tetragonal SrSiP2 in I-42d by a fit to the RPA's screening (on r2SCAN's bands) -> screening wavenumber 1.24 Å⁻¹
orthorhombic KICl2 in Pbca by a fit to the RPA's screening (on r2SCAN's bands) -> screening wavenumber 1.21 Å⁻¹